Calculated properties

r²SCAN+rVV10 run on bare GaAs(110) surface, surface As atom (bonded to 3 Ga, and to Ga of the adsorbate; 0.2 Å below the adsorbate-free surface's top heavy atom; one of 2 alike) beside reacted GaEt3 (split into C4H10Ga (on As) and C2H5 (on Ga)), θ = 0.74 nm⁻² (remark: other products may be lower) finished: minimum As–Ga bond length = 2.41 Å, longest As–Ga bond = 2.58 Å, As(surface)-Ga(adsorbate) bond distance = 2.54 Å